Calculated properties

compound & space group & system & theory & remark & result \\
\hline
Cd adatom on free-standing tetravacancy graphene (missing one C and its 3 nearest neighbours) & - & - & RPBE on r2SCAN+rVV10 geometries & not checked against measurements; the saddle is unconfirmed & trans-sheet penetration energy barrier measured from the as-landed position 2.46 eV \\
V_O in an o-phase Hf$_{0.5}$Zr$_{0.5}$O$_{2}$ MIM capacitor (TiN(111) electrodes, 5.6 added O per nm²) & - & 4.1 Å from the electrode's outer plane at interface 1, in the orthorhombic Hf0.5Zr0.5O2, at a site bonded to 2 Hf + 2 Zr, 6.3×10¹³ per cm² & hybrid DFT (HSE06) & one site in one model; includes a false magnetism of the electrode; far spins add noise; not checked against measurements & E$_{f}$ at the electrode's E$_{F}$ (O$_{2}$ molecule reference) 5.99 eV; O scavenging energy, site to electrode interstitial (negative if favorable) 7.08 eV; energy cost of moving oxygen from this site into an existing nitrogen vacancy in the electrode (negative when favourable) 1.54 eV; E(O moved to nearer interface) − E(O at this site) 1.60 eV \\
AlNi & Pm-3m & Hf$_{Ni}$ & RPBE on r2SCAN geometries & not checked against measurements & dissolution energy of Hf with elemental bulk Hf and Ni as reference states 2.58 eV \\
Σ3 [1-10] asymmetric tilt grain boundary joining the (441) and (225) planes in rocksalt MgO & - & - & hybrid DFT (HSE06) & from thin grains and few k-points, so it can be tenths of an eV off; the two grains' band edges are offset, which narrows the gap & theoretical energy gap E$_{g}$ 4.36 eV; highest occupied level relative to the bulk valence band maximum 0.80 eV; lowest empty level referenced to the bulk CBM -1.21 eV \\
gas-phase electron-impact dissociative ionization AsCl + e⁻ → As⁺ + Cl + 2e⁻ & - & - & PBE0-D3(BJ)//ωB97X-D3(BJ) & not checked against measurements; an atom's spin-orbit lowering may be too small & thermodynamic energy threshold E$_{thr}$ at 0 K 13.05 eV \\
single iridium adatom at an A-type step, with its square microfacet, on Rh(111) & - & - & transition-state theory on RPBE with PBEsol's prefactor & the same calculation in r2SCAN+rVV10 missed its lab check on barriers; the adatom is metastable, as it's lower once it enters or rearranges the surface & Γ$_{hop}$ per path on the terrace at 25 °C 2.4e+08 s⁻¹; Γ$_{hop}$ per path on the terrace at 100 °C 1.5e+09 s⁻¹; Γ$_{hop}$ per path on the terrace at 250 °C 1.2e+10 s⁻¹; Γ$_{hop}$ per path on the terrace at 400 °C 4e+10 s⁻¹ \\
freestanding (010)-oriented ZrO$_{2}$ thin film 2 cation layers thick, cut from the ferroelectric orthorhombic Pca2_1 phase & - & polar axis c, bare & PBEsol on r2SCAN+rVV10 geometries & not checked against measurements & E(parent bulk) − E(monoclinic P21/c bulk) 52.3 meV per cation \\
otherwise clean Si(001)-(2×1) surface & - & reaction H* + H* → H2(g) (recombinative desorption) at facing atoms of two dimer rows (Si-H and Ge-H), 2.36 nm² cell & r2SCAN+rVV10 & this method missed its lab check on barriers; a bare dimer is flat rather than buckled in some state; a spin crossing wasn't calculated; a state with two lone dangling bonds may have a lower, spin-polarized form & activation energy barrier (E$_{a}$) 2.26 eV \\
reaction Co(iPr-amd)* + H* → Co* + HiPr-amd* on Si-terminated CoSi2(111) & - & HiPr-amd: N,N'-diisopropylacetamidine, iPr-amd: N,N'-diisopropylacetamidinate & harmonic transition-state theory on rev-vdW-DF2 & this method missed its lab check on barriers; the saddle is only one stage's, and another may be higher; DFT didn't follow the whole path & log10 of the forward rate constant in s⁻¹ at 200 °C, per site at unit coverages 2.7; log10 of the forward rate constant in s⁻¹ at 300 °C, per site at unit coverages 4.5; log10 of the forward rate constant in s⁻¹ at 400 °C, per site at unit coverages 5.8; 300 °C reverse rate constant per site at unit coverages, log10(k/s⁻¹) 10.1 \\
bare W(110) & - & reaction [C2H3O2]* + HfCpCl3 → Cl* + [C2H3O2]Hf(C5H5)Cl2* (HfCpCl3 = trichloro(cyclopentadienyl)hafnium) at a full inhibitor layer of acetic acid (bound by AcOH → C2H3O2* + ½ H2; 7.4 per nm²), less one molecule per cell,, 1.48 nm² cell, gas at 10 Pa & transition-state theory on r2SCAN+rVV10 & not checked against measurements; an unconfirmed saddle; with estimated vibrations & k$_{B}$ T² d ln k/dT for the reaction from the adsorbed state at 250 °C 2.19 eV; log10 of the frequency factor for reaction of the adsorbed molecule in s⁻¹ at 250 °C 12.2; log10 of the rate constant from the adsorbed state in s⁻¹ at 250 °C -8.8; log10(forward TOF / s⁻¹) at 250 °C, without the back reaction -19.5 \\
the gas-phase dissociative ionization e⁻ + CoHF → CoF + H⁺ + 2 e⁻ & - & - & ωB97M-V//ωB97X-D3(BJ) & not checked against measurements; a ground state's spin is unsure; spin-contaminated & thermodynamic energy threshold E$_{thr}$ at 0 K 16.33 eV \\
the reaction CH2CHCCH* → CH2CHCC* + H* on Ru(10-15) & - & - & RPBE//rev-vdW-DF2 & - & energy barrier for the surface reaction from the adsorbed initial state 0.15 eV; E$_{TS}$ − E(gas-phase reactant) -2.64 eV \\
reaction MoBr4* + SiCl3* → MoBr3* + SiBrCl3* on Mo/Si-terminated tetragonal MoSi2(110) & - & - & r2SCAN+rVV10//rev-vdW-DF2 & this method puts whole depositions too far uphill & surface reaction energy ΔE, each adsorbate in its own cell 1.01 eV \\
α-cristobalite SiO2(101) with 4.9 single silanols per nm² & - & surface O atom (bonded to Si, and to B of the adsorbate; 0.3 Å below the adsorbate-free surface's top heavy atom) beside the adsorbed product of the step B-O-H* + HfCl4 → B-O-HfCl3* + HCl (earlier: BCl3 binds at O-H and loses Cl as HCl, then H2O replaces the grafted group's Cl with OH, releasing HCl (twice)), coverage 0.61 per nm² & r2SCAN on r2SCAN+rVV10 geometries & the product may have lower forms & ground-state Bader charge of O -1.62 e; Bader atomic charge q(O) in the core-hole final state, hole charge counted -0.90 e \\
wurtzite Zn$_{0.67}$Mg$_{0.33}$O:Y with 8.33% cation-site substitution and 4.17% of cation sites vacant for charge compensation & - & stress-free, one quasi-random Zn26Mg16Y4O48 cell, single domain & hybrid DFT (HSE06) & not checked against measurements & stress-form piezoelectric constant (e33) 1.40 C/m²; stress-form piezoelectric constant (e31) -0.75 C/m²; stress-form piezoelectric constant (e15) -0.54 C/m²; e$_{31}$,eff of a substrate-clamped thin film -1.55 C/m² \\
perovskite SrTiO3 & - & (001) film clamped to the lattice of SrRuO3, space group Cc, pseudocubic axes a ≤ b & DFT-PBEsol & not checked against measurements; its symmetry isn't settled & a-axis lattice constant 3.900 Å; b 3.900 Å; lattice parameter c 3.883 Å; V$_{cell}$/Z 59.06 Å^3; average cation–anion–cation bond angle between linked octahedra 170.3 ° \\